Simulation summary

Zn3Fe2Tb2Sb (Cmcm) by GGA-PBE → lattice parameter a 4.328 Å, lattice constant b 16.04 Å, lattice constant c 8.787 Å